DFT results

PbCd5Te3S3 in P1 by DFT-HSE06 (remark: doubtful: it includes the strain energy of another functional's geometry) => energy of mixing from PbCd5S6 and PbCd5Te6 in the R3 structure -0.912 meV/atom